First-principles data

compound & symmetry & theory & result \\
\hline
rhombohedral SrMgPF & R-3m & r²SCAN & crystal density 3.26 g/cc; energy above the convex hull of competing phases 18 meV atom⁻¹; E_coh per atom 4.24 eV/atom \\
PtInS4 & P2/m & r2SCAN+rVV10 & E_form -0.40 eV/atom \\
tetragonal LaYGa2O6 & P4/mmm & r²SCAN & V/N 11.3 Å³ per atom \\
rhombohedral Ca3LaAs3 & R3c & G0W0 with spin-orbit coupling & calculated band gap Eg 1.09 eV \\